{"compound": "diffusion of the Ni vacancy along the coincidence interface of Pnma NiSi(010) with two sheets of graphene", "system": "lattice-matched at 4:21 surface cells with a 12.6° twist, mismatch strain of 2.4% and 1% taken up by graphene", "method": "rev-vdW-DF2", "remark": "the same calculation in r2SCAN missed its lab check; an idealized interface; may depend on the cell's width", "segregation energy from the same defect in bulk NiSi (negative if bound) [eV]": -1.34}
{"compound": "pristine surface of amorphous Al₂O₃", "system": "surface Al atom (bonded to 2 O, and to F and C of the adsorbate; 0.1 Å above the adsorbate-free surface's top heavy atom) beside reacted CF2 (split into CF (on Al and O) and F (on Al)), 0.90 nm⁻² coverage", "method": "r2SCAN on r2SCAN+rVV10 geometries", "remark": "one small patch, and a learned potential made the glass; other products may be lower", "Bader charge of Al (ground state) [e]": 2.45, "Bader charge of Al (with the core hole, counting its charge) [e]": 2.88}
{"compound": "LaCl₃(101̄0) surface", "system": "reaction La(HCOO)3* → La vacancy + La(HCOO)3(g) at a top La atom (originally bonded to 8 Cl), 1.96 nm² slab cell", "method": "r2SCAN+rVV10", "remark": "not checked against measurements", "desorption energy of the etch product [eV]": 5.03}
{"compound": "amorphous In-Ga-Zn oxide (In:Ga:Zn = 1:3:2)", "system": "Zn atom (with a share of the trapped electrons; neighbours O at 1.94 and 1.98 Å; nearest metal Ga at 2.43 Å; 1.22 Å from the defect) at an O vacancy with one H 3.9 Å away (charge -1; as H on metal; the missing O was bonded to 2 Ga and 1 Zn; the metals nearest to the vacant site are Zn at 1.2 Å, Ga at 1.8 Å, Ga at 2.2 Å, Zn at 3.1 Å and Zn at 3.6 Å)", "method": "r2SCAN ΔSCF", "remark": "not checked against measurements; a learned potential made the glass; metals trap two of the electrons, and in HSE06 such forms are almost never as stable as charge +1; includes a lasting rearrangement of the glass; without the cell's charged background, about 0.2 eV higher per unit of positive charge", "core-level Zn 2p binding-energy shift (relative to its element's mean in the defect-free film) [eV]": 0.38}
{"compound": "baddeleyite (O₂Zr)", "system": "titanium–silicon defect pair (Ti_Zr–Si_Zr), charge +1, spin 1/2, about C1 symmetry, nucleus: Zr with 7 O at 2.04 to 2.27 Å, 2.24 Å from the atom with the most spin", "method": "PBEsol on HSE06 geometries", "remark": "a lower, rearranged state exists; the isotropic part lacks core polarization", "axial ⁹¹Zr hyperfine coupling b (A∥ = a + 2b) [MHz]": 0.23}
{"compound": "a-InGaZnO (In:Ga:Zn = 3:1:1)", "system": "In atom (bonded to 5 O at 2.06 to 2.26 Å), quenched, defect-free, sample ID 7", "method": "LAK on r2SCAN geometries", "remark": "such values missed their lab check, which had only other elements; a learned potential made the glass; the sign means little, as η is near 1", "quadrupole coupling C_Q of ¹¹⁵In [MHz]": -119}
{"compound": "SiO₂(101) (α-cristobalite, 4.9 single silanols/nm²)", "system": "band of the O-H stretch of weakly hydrogen-bonded OH bonded to Si (one mode per cell) at the reacting site after the step Ga-O-H* + HfCl4 → Ga-O-HfCl3* + HCl (earlier: GaMe3 binds at O-H and loses Me as CH4, then H2O replaces the grafted group's Me with OH, releasing CH4 (twice)), 1.6 nm² per periodic cell", "method": "r2SCAN+rVV10", "remark": "such values missed their lab check in r2SCAN+rVV10; the product may have lower forms", "harmonic wavenumber [cm-1]": 3742, "harmonic wavenumber with D in place of H [cm-1]": 2725}
{"compound": "zinc blende CdTe", "system": "vacancy–iodine defect pair (V_Cd–I_Te), charge -1, atom: Cd with 3 Te at 2.81 to 2.82 Å and 1 I at 2.98 Å, 3.0 Å from the defect", "method": "HSE06 ΔSCF on r2SCAN geometries", "remark": "such values missed their lab check, which had only other elements", "core-level Cd 3d binding-energy shift (relative to the perfect crystal) [eV]": 0.03}
{"compound": "elementary step N₂O* → N₂* + O* on O-covered Mo(110) with 10.7 preadsorbed O atoms per nm²", "system": "slab cell with a surface area of 1.12 nm²", "method": "r2SCAN+rVV10//rev-vdW-DF2", "remark": "the same calculation in rev-vdW-DF2 missed its lab check on clean surfaces' barriers; the layer has a lower arrangement that the search missed; the layer rearranges into a higher form than its reference, and a lower one may exist", "reverse activation barrier from the separately adsorbed products [eV]": 3.27, "energy of the transition state relative to the gas-phase reactant [eV]": -1.78}
{"compound": "a-InGaZnO (In:Ga:Zn = 1:2:1)", "system": "O atom (bonded to 1 In, 2 Ga and 1 Zn; 3.28 Å from the defect) at an O vacancy (charge 0; the missing O was bonded to 2 In, 1 Ga and 1 Zn; nearest metals Zn at 1.7 Å, In at 2.1 Å, In at 2.1 Å, Ga at 2.5 Å and In at 3.3 Å)", "method": "r2SCAN", "remark": "not checked against measurements; a learned potential made the glass; with the core hole its sign may differ", "initial-state O 1s binding-energy shift (relative to its element's mean in the defect-free film) [eV]": -0.01, "initial-state O 1s binding-energy shift (relative to the same atom without the defect) [eV]": -0.10}
{"compound": "CoCp2 adsorbed on bare Rh(111)", "system": "1.01 intact molecules per nm²", "method": "rev-vdW-DF2", "remark": "partly dissociated, with a bond stretched by over 18%", "shortest bond from adsorbate Co to surface Rh [Å]": 2.41}
{"compound": "GeO₂ in non-crystalline form", "system": "one NH3 molecule, at one cell's bottleneck, in a ring of 9 Ge and 9 O atoms, centred 2.01 Å from the nearest atom of the undisturbed glass, closest contact H to O 2.07 Å", "method": "r2SCAN+rVV10", "remark": "a learned potential made the glass; a lower path may be missing", "length of the hop over the barrier [Å]": 1.7, "largest net move of an atom of the glass in the hop over the barrier [Å]": 0.7, "barrier of that single hop from its shallower side (at coarser settings) [eV]": 0.05, "barrier of that single hop from its deeper side (at coarser settings) [eV]": 0.78}
{"compound": "hydroxylated (111) surface of bixbyite-type Y₂O₃ with a bridging OH coverage of 3.1 nm⁻²", "system": "C atom (in C6H6N; bonded to H and 2 C; C-C 1.38 to 1.40 Å; one of 2 alike) of the adsorbed product of the step OH* + aniline → NHPh* + H2O, 0.52 nm⁻² coverage", "method": "HSE06 ΔSCF on r2SCAN+rVV10 geometries", "remark": "not checked against measurements; the product may have lower forms", "core-level C 1s binding-energy shift (relative to C bonded to H and 2 C in gaseous aniline, C-C 1.39 to 1.40 Å) [eV]": -0.85}
{"compound": "zinc blende Zn₀.₆₇Mg₀.₃₃O doped with In on 8.33% of cation sites, charge-compensated by cation vacancies on 4.17% of cation sites", "system": "0 GPa, Zn₂₆Mg₁₆In₄O₄₈ quasirandom supercell, single configuration", "method": "r2SCAN+rVV10", "remark": "not checked against measurements", "energy relative to the wurtzite phase [meV per formula unit]": 50.9}
{"compound": "reaction Ir(EtCp)(chd)* + H* → Ir(chd)* + EtCpH* on Ir(211) precovered with 5.5 H per nm²", "system": "1.82 nm² cell, EtCpH: 1-ethylcyclopentadiene, chd: 1,3-cyclohexadiene", "method": "harmonic transition-state theory on rev-vdW-DF2", "remark": "this method missed its lab check on clean surfaces' barriers; an adsorbate's ring lies on the surface, and has nearly left its metal; may be too fast, as any rise to the separated fragments isn't counted", "log10 of the forward rate constant in s⁻¹ (200 °C, per site at unit coverages)": -3.8, "log10 of the forward rate constant in s⁻¹ (300 °C, per site at unit coverages)": -0.7, "log10 of the forward rate constant in s⁻¹ (400 °C, per site at unit coverages)": 1.6}
{"compound": "reaction in which H₂O₂ keeps its own O–O bond while splitting the Sn–O bond of SnF₃–OSi(OH)₃ (a cluster model of tin silicate) in water", "system": "3 additional explicit water molecules, 1 M etchant, pathway in which the metal first binds the incoming group", "method": "r2SCAN-D4/SMD//B3LYP-D4", "remark": "this method missed its lab check; the metal has fewer neighbors than in many solids, so may react far more easily than its film; the metal may hold too few waters; ωB97M-V's barriers on metals are below measured ones; forms with a further bridge, which can be much lower, were left out", "Gibbs energy barrier at 25 °C (largest rise from the reactants or any minimum reached first) [kJ/mol]": 57.4, "log10 of the Eyring rate per bond in s⁻¹ (25 °C, 1 mol/L of etchant)": 2.7}